Simulation summary

| compound | symmetry | case | method | remark | result |
|---|---|---|---|---|---|
| Al<sub>2</sub>B<sub>2</sub>N<sub>3</sub>P | P-6m2, No. 187 | - | rev-vdW-DF2 | - | a 3.289 angstrom; lattice parameter c 10.88 angstrom; mass density 2.421 g/cm3; average nearest-neighbor distance ⟨d<sub>NN</sub>⟩ 1.899 angstrom |
| Mn<sub>4</sub>N | P-43m, No. 215 | - | PET-OMat-S (machine-learned potential) | without LO-TO splitting | ω<sub>max</sub>(Γ) 590 cm-1 |
| AlInSb<sub>2</sub> | Cm, No. 8 | under biaxial strain of +1% in the (100) plane, other dimensions fixed | LDA (VWN) | - | mean density of states in a window of roughly ±0.2 eV centred on E<sub>F</sub> 0.457 states/eV per atom |
| NbBiPb<sub>2</sub>O<sub>6</sub> | Pmm2, No. 25 | - | PBEsol | - | CBM effective mass 0.55 m0 |